First-principles data

SCAN gives ordered PbZr₀.₅Ti₀.₅O₃ in Pmm2 (remark: doubtful) a hole mass (harmonic mean over directions) of 0.542 m_e.
GGA-PBEsol predicts that CdPbSSe in P3m1 ([11-20] axis strained uniaxially by -1%) has a hole mass (harmonic mean over directions) of 0.487 m_e, an energy relative to the unstrained cell of 0.443 meV/atom and a uniaxial stress, positive in tension of -0.580 GPa.
LDA gives Ba8NBi4F in C2/m (remark: doubtful: the gap is so narrow that the bands may be inverted) a hole mass (harmonic mean over directions) of 0.498 m_e.
GGA-PBEsol gives calcite-type CCdO₃ ((0001) plane strained biaxially by +1.5%) a hole mass (harmonic mean over directions) of 1.647 m_e, an energy relative to the unstrained cell of 2.560 meV/atom and a mean in-plane stress, positive in tension of 2.488 GPa.
PBE+D3 gives ordered GaTe₀.₂₅Se₀.₂₅S₀.₅ in P3m1 a hole mass (harmonic mean over directions) of 0.261 m_e.
WC predicts that Al₂AsBN₄ in Pm has a hole mass (harmonic mean over directions) of 1.348 m_e.
PBE+D3(BJ) gives ordered SnS₁.₅Se₀.₅ in P3m1 a hole mass (harmonic mean over directions) of 0.562 m_e.
LDA (VWN) gives cubic double perovskite MoO₆Sr₂Zn ((110) plane strained biaxially by -3%) (remark: doubtful) a hole mass (harmonic mean over directions) of 0.695 m_e.
GLLB-SC predicts that Sn5ZnO6 in Pmm2 has a hole mass (harmonic mean over directions) of 0.814 m_e.
LDA gives O₄ScTa in P-4m2 a hole mass (harmonic mean over directions) of 1.178 m_e.
GGA-PBE predicts that Al2AsSb in R3m (-1.6% biaxial strain in the (0001) plane) has a hole mass (harmonic mean over directions) of 0.193 m_e, an energy relative to the unstrained cell of 5.548 meV/atom and a mean in-plane stress, positive in tension of -2.092 GPa.
GGA-PBE gives GaAlPSb in P3m1 (remark: doubtful: the gap is so narrow that the bands may be inverted) a hole mass (harmonic mean over directions) of 0.155 m_e.
LDA predicts that ordered Si₂.₅Ge₀.₅N₄ in Pm ([010] axis strained uniaxially by +1.2%) has a hole mass (harmonic mean over directions) of 1.002 m_e.
GGA-PBEsol predicts that B1 SSr ([001] axis strained uniaxially by +3%) has a hole mass (harmonic mean over directions) of 0.507 m_e, an energy relative to the unstrained cell of 7.612 meV/atom and a uniaxial stress, positive in tension of 2.896 GPa.
GLLB-SC predicts that ordered Ge₀.₇₅Si₀.₂₅O₂ in C2/m ([001] axis strained uniaxially by -2.4%) has a hole mass (harmonic mean over directions) of 1.658 m_e.
LDA predicts that h-BN in P63/mmc (+1% biaxial strain in the (0001) plane) (remark: doubtful) has a hole mass (harmonic mean over directions) of 0.914 m_e.